First-principles data

Mg2GaSn2 (space group Cmc21)
functional: r2SCAN
total DOS at the Fermi energy calculated with SOC: 0.33 per eV per atom

La2Pd3AgSb4 (space group P-4m2)
functional: r2SCAN
total DOS at the Fermi energy calculated with SOC: 0.36 per eV per atom

Hf3NbMn8 (space group P3m1)
functional: r2SCAN
total DOS at the Fermi energy calculated with SOC: 0.53 per eV per atom
SOC-corrected cohesive energy: 4.35 eV/atom

LaHfRh2 (space group P4/mmm)
functional: r2SCAN
total DOS at the Fermi energy calculated with SOC: 0.82 per eV per atom
SOC-corrected cohesive energy: 5.89 eV/atom

SrRhPdSb2 (space group P4/nmm)
functional: r2SCAN
total DOS at the Fermi energy calculated with SOC: 0.48 per eV per atom

Mn2RhPt9 (space group P4/mmm)
functional: r2SCAN
total DOS at the Fermi energy calculated with SOC: 0.97 per eV per atom
SOC-corrected cohesive energy: 5.17 eV/atom

Mg2Pd3Hg (space group Cmmm)
functional: r2SCAN
total DOS at the Fermi energy calculated with SOC: 0.24 per eV per atom

Ag2Au3Sn (space group Cmmm)
functional: r2SCAN
total DOS at the Fermi energy calculated with SOC: 0.28 per eV per atom

BaGaSn2 (space group P21/m)
functional: r2SCAN
total DOS at the Fermi energy calculated with SOC: 0.25 per eV per atom

Y2MnPt4Ga3 (space group P-4m2)
functional: r2SCAN
total DOS at the Fermi energy calculated with SOC: 0.47 per eV per atom

Y4IrSe3 (space group Cmmm)
functional: r2SCAN
total DOS at the Fermi energy calculated with SOC: 0.54 per eV per atom

Ca2AgSn8 (space group P4/mmm)
functional: r2SCAN
total DOS at the Fermi energy calculated with SOC: 0.46 per eV per atom